DFT results

Task: estimate the r2SCAN meta-GGA result for Ca5Ge2P6 [Pbam].
Answer: average on-site IFC (Ca) 78 N/m, average on-site IFC (Ge) 162 N/m and average on-site IFC (P) 113 N/m

Q: What does r²SCAN and r²SCAN+rVV10 give for MgAl2Te3Se [P1] (remark: signs depend on the cell's orientation)?
A: The electro-optical coefficient r41 is 2.65 pm/V, the electro-optical coefficient r52 is 2.62 pm/V, the electro-optical coefficient r63 is 2.39 pm/V, the electro-optical coefficient r23 is 0.70 pm/V, the electro-optical coefficient r51 is -0.68 pm/V and the electro-optical coefficient r13 is -0.61 pm/V.

Task: estimate the r2SCAN meta-GGA result for Zr2FePtSb2 [I-42d, no. 122] (600 K).
Answer: lattice heat conductivity 4.7 W/m-K, isotopically pure lattice thermal conductivity 4.8 W/m-K, κ_L at 100 nm grain size 3.5 W/m-K, phononic thermal diffusivity 2.3 mm²/s, ρc_v 2.02 MJ/(m³ K) and anharmonic linewidth/frequency (heat-capacity-weighted, %) 1.2

Q: What does r²SCAN and PBEsol+U give for Ba3V2O3S4 [P63]?
A: The vibrational frequency with the highest IR intensity is 827 cm-1, the integrated IR intensity (strongest peak) is 2140 km/mol, the sum of infrared (IR) band intensities is 6018 km/mol and the largest ω_LO among the polar modes is 853 cm-1.

Task: estimate the r2SCAN meta-GGA result for YScWO6 [P-31c, no. 163].
Answer: high-frequency dielectric constant 4.48, lattice contribution to the static dielectric constant 23.7, refractive index n 2.12, birefringence 0.187, sub-bandgap reflectance 0.128 and electronic contribution to the polarizability 14.7 Å³ per formula unit

Task: estimate the r2SCAN meta-GGA result for Cu2CdGeTeS3 [Cm, no. 8].
Answer: one-dimensional root-mean-square displacement of cadmium at 0 K 4.6 pm, one-dimensional root-mean-square displacement of cadmium at room temperature 12.6 pm, one-dimensional root-mean-square displacement of tellurium at 0 K 3.9 pm and one-dimensional root-mean-square displacement of tellurium at room temperature 10.3 pm

Task: estimate the r²SCAN + SOC result for electrons as charge carriers in Y3TaO7 [Cmcm, no. 63].
Answer: Seebeck coefficient (1e+18 cm⁻³ doping, 300 K) -628 μV K⁻¹, Seebeck coefficient (1e+19 cm⁻³ doping, 300 K) -431 μV K⁻¹, Seebeck coefficient (1e+20 cm⁻³ doping, 300 K) -244 μV K⁻¹ and Seebeck coefficient (1e+21 cm⁻³ doping, 300 K) -85 μV K⁻¹

Q: What does r²SCAN+U give for Cs2KMnF6 [I4/mmm, no. 139]?
A: The lattice vibrational free energy at 50 K is 36 meV atom⁻¹, the lattice vibrational free energy at 100 K is 32 meV atom⁻¹, the lattice vibrational free energy at 200 K is 12 meV atom⁻¹, the lattice vibrational free energy at 298 K is -18 meV atom⁻¹, the lattice vibrational free energy at 600 K is -152 meV atom⁻¹ and the lattice vibrational free energy at 1000 K is -388 meV atom⁻¹.

Q: What does HSE06 + SOC give for p-type conduction in CaBi2O4 [C2/m, no. 12]?
A: The Seebeck coefficient (1e+18 cm⁻³ doping, 300 K) is 700 μV K⁻¹, the Seebeck coefficient (1e+19 cm⁻³ doping, 300 K) is 502 μV K⁻¹, the Seebeck coefficient (1e+20 cm⁻³ doping, 300 K) is 305 μV K⁻¹ and the Seebeck coefficient (1e+21 cm⁻³ doping, 300 K) is 120 μV K⁻¹.

Task: estimate the r2SCAN meta-GGA result for Na4Cd2Si3O10 [C2/c, no. 15] (600 K).
Answer: lattice heat conductivity 1.5 W/m-K, isotopically pure lattice thermal conductivity 1.5 W/m-K, κ_L at 100 nm grain size 1.4 W/m-K, phononic thermal diffusivity 0.52 mm²/s, ρc_v 2.83 MJ/(m³ K) and anharmonic linewidth/frequency (heat-capacity-weighted, %) 6.8

Task: estimate the r²SCAN+rVV10 result for CaMg2SbAs [P3m1, no. 156] (600 K).
Answer: cutoff frequency for 50% of the phonon heat transport in 100 nm grains 65 cm-1 and cutoff frequency for 90% of the phonon heat transport in 100 nm grains 130 cm-1

Task: estimate the HSE06 hybrid DFT result for Sr2Zn2O2SeS [P3m1, no. 156].
Answer: high-frequency dielectric constant 4.39, refractive index n 2.10, birefringence 0.188, sub-bandgap reflectance 0.125 and electronic contribution to the polarizability 20.2 Å³ per formula unit

Q: What does r2SCAN meta-GGA give for Sn(AsO4)F [Pnma, no. 62]?
A: The lattice vibrational free energy at 50 K is 72 meV atom⁻¹, the lattice vibrational free energy at 100 K is 70 meV atom⁻¹, the lattice vibrational free energy at 200 K is 60 meV atom⁻¹, the lattice vibrational free energy at 298 K is 42 meV atom⁻¹, the lattice vibrational free energy at 600 K is -47 meV atom⁻¹ and the lattice vibrational free energy at 1000 K is -219 meV atom⁻¹.

Task: estimate the HSE06 + SOC result for p-type conduction in Au2B2SeS3 [C2, no. 5].
Answer: peak relaxation-time-normalized power factor at room temperature 9.9 ×10¹⁰ W/(m K² s), peak relaxation-time-normalized power factor at 600 K 27 ×10¹⁰ W/(m K² s) and peak relaxation-time-normalized power factor at 900 K 41 ×10¹⁰ W/(m K² s)

Task: estimate the r2SCAN meta-GGA result for Na4OBr2 [I4/mmm, no. 139].
Answer: lattice vibrational free energy at 50 K 30 meV atom⁻¹, lattice vibrational free energy at 100 K 25 meV atom⁻¹, lattice vibrational free energy at 200 K 3 meV atom⁻¹, lattice vibrational free energy at 298 K -30 meV atom⁻¹, lattice vibrational free energy at 600 K -173 meV atom⁻¹ and lattice vibrational free energy at 1000 K -422 meV atom⁻¹

Q: What does r²SCAN+U give for langbeinite-type K2Ni2(SO4)3?
A: The mean vibrational wavenumber of the K sublattice is 109 cm-1, the mean vibrational wavenumber of the Ni sublattice is 208 cm-1, the mean vibrational wavenumber of the S sublattice is 694 cm-1 and the mean vibrational wavenumber of the O sublattice is 506 cm-1.

Q: What does r²SCAN+U and HSE06 give for MnIn2F8 [C2/m, no. 12]?
A: The vibrational frequency with the highest IR intensity is 364 cm-1, the integrated IR intensity (strongest peak) is 513 km/mol, the sum of infrared (IR) band intensities is 2592 km/mol and the largest ω_LO among the polar modes is 637 cm-1.

Q: What does r²SCAN+U and HSE06 give for NiSc2SnO6 [R3, no. 146]?
A: The elastic stiffness C11 is 306 GPa, the elastic stiffness C12 is 156 GPa, the elastic stiffness C13 is 123 GPa, the elastic stiffness C33 is 257 GPa, the elastic stiffness C44 is 80.7 GPa and the elastic stiffness C14 is 4.5 GPa.

Q: What does HSE06 + SOC give for p-type conduction in Ca2Nb2O7 [Cmc2_1, no. 36]?
A: The peak relaxation-time-normalized power factor at room temperature is 11 ×10¹⁰ W/(m K² s), the peak relaxation-time-normalized power factor at 600 K is 18 ×10¹⁰ W/(m K² s) and the peak relaxation-time-normalized power factor at 900 K is 23 ×10¹⁰ W/(m K² s).

Q: What does r²SCAN + SOC give for electrons as charge carriers in ThOs4As12 [Im-3, no. 204] (remark: The undoped crystal's own electrons and holes change the coefficient by 10 μV/K or more up to 10¹⁹ per cm³ at 600 K and up to 10²⁰ at 900 K, and the second set's often at heavier doping and lower temperature too. Those values, of which some even have their sign reversed, hang on the gap, and on giving electrons and holes the same relaxation time. r2SCAN usually makes a gap too narrow. HSE06 gives these bands a gap of 0.65 eV)?
A: The Seebeck coefficient (1e+18 cm⁻³ doping, 600 K) is -45 μV K⁻¹, the Seebeck coefficient (1e+19 cm⁻³ doping, 600 K) is -523 μV K⁻¹, the Seebeck coefficient (1e+20 cm⁻³ doping, 600 K) is -351 μV K⁻¹ and the Seebeck coefficient (1e+21 cm⁻³ doping, 600 K) is -162 μV K⁻¹.

Q: What does r2SCAN meta-GGA give for RbEuO2 [R-3m, no. 166] (600 K)?
A: The cutoff frequency for 50% of the phonon heat transport in 100 nm grains is 84 cm-1 and the cutoff frequency for 90% of the phonon heat transport in 100 nm grains is 174 cm-1.

Task: estimate the r2SCAN meta-GGA result for PdInTaO6 [P4_2nm, no. 102].
Answer: r.m.s. amplitude of thermal vibration of O along the c-axis at T = 298 K 0.067 Å and √⟨u_⊥c²⟩ of O at 298 K 0.081 Å

Task: estimate the r2SCAN meta-GGA result for Mg3V2O8 [R-3m].
Answer: lattice vibrational free energy at 50 K 78 meV atom⁻¹, lattice vibrational free energy at 100 K 77 meV atom⁻¹, lattice vibrational free energy at 200 K 71 meV atom⁻¹, lattice vibrational free energy at 298 K 59 meV atom⁻¹, lattice vibrational free energy at 600 K -14 meV atom⁻¹ and lattice vibrational free energy at 1000 K -164 meV atom⁻¹

Task: estimate the HSE06 hybrid DFT result for holes in Dy2CdGe2 [P4/mbm].
Answer: Seebeck coefficient (1e+18 cm⁻³ doping, 600 K) 1 μV K⁻¹, Seebeck coefficient (1e+19 cm⁻³ doping, 600 K) 1 μV K⁻¹, Seebeck coefficient (1e+20 cm⁻³ doping, 600 K) 1 μV K⁻¹ and Seebeck coefficient (1e+21 cm⁻³ doping, 600 K) 2 μV K⁻¹

Q: What does r2SCAN meta-GGA give for SmH3 [P-3c1]?
A: The enthalpy of formation is -0.69 eV/atom.

Q: What does r²SCAN + SOC give for RbBa4Sb3O [I4/mcm] (remark: The undoped crystal's own electrons and holes change the coefficient by 10 μV/K or more up to 10¹⁸ per cm³ at 900 K, and the second set's often at heavier doping and lower temperature too. Those values hang on the gap, and on giving electrons and holes the same relaxation time. r2SCAN usually makes a gap too narrow. HSE06 gives these bands a gap of 1.51 eV)?
A: The undoped electrical conductivity over relaxation time along the a axis at 600 K is 0.00037 ×10¹⁸ per Ω m s, the undoped electrical conductivity over relaxation time along the a axis at 900 K is 0.024 ×10¹⁸ per Ω m s, the intrinsic σ/τ along c at 600 K is 3.8e-05 ×10¹⁸ per Ω m s and the intrinsic σ/τ along c at 900 K is 0.0021 ×10¹⁸ per Ω m s.

Q: What does r2SCAN meta-GGA give for CuAuSn [I4/mmm, no. 139]?
A: The mean vibrational wavenumber of the Cu sublattice is 121 cm-1, the mean vibrational wavenumber of the Au sublattice is 81 cm-1 and the mean vibrational wavenumber of the Sn sublattice is 104 cm-1.

Q: What does r²SCAN+U give for triclinic NiV2O6?
A: The √⟨u_a²⟩ of O at 298 K is 0.085 Å, the root-mean-square displacement of oxygen atoms along b at 298 K is 0.084 Å and the r.m.s. amplitude of thermal vibration of O along the c-axis at T = 298 K is 0.083 Å.

Q: What does r2SCAN meta-GGA give for Li2CaGeO4 [I-42m, no. 121]?
A: The largest linear electro-optic coefficient is 1.25 pm/V, the largest EO figure of merit n³r is 6.86 pm/V and the largest n³r divided by the dielectric constant along the field is 0.57 pm/V.

Q: What does r²SCAN+U give for K4CoO4 [P4_2/nmc, no. 137] (300 K)?
A: The frequency at which the normalised accumulated lattice thermal conductivity reaches 50% is 42 cm-1 and the frequency at which the normalised accumulated lattice thermal conductivity reaches 90% is 136 cm-1.

Q: What does r²SCAN+U give for Sr3FeScO6 [R-3c, no. 167] (600 K)?
A: The lattice heat conductivity is 3.2 W/m-K, the isotopically pure lattice thermal conductivity is 3.2 W/m-K, the κ_L at 100 nm grain size is 2.9 W/m-K, the phononic thermal diffusivity is 1.1 mm²/s, the ρc_v is 2.88 MJ/(m³ K) and the anharmonic linewidth/frequency (heat-capacity-weighted, %) is 5.8.

Q: What does r2SCAN meta-GGA give for CsAlF4·2H2O [C2/c]?
A: The c_v at 298 K is 0.666 J g⁻¹ K⁻¹.